Computed values

Crystal	Case	Method	Remark	Total aluminum spin population [electrons]	Total hydrogen spin population [electrons]	Total oxygen spin population [electrons]
theta-aluminium oxide	complex formed by H in an interstitial position and H in an interstitial position (H_i–H_i), charge -1, spin 1/2, about C1 symmetry	HSE06	this charge is never the stable one	0.07	0.52	0.41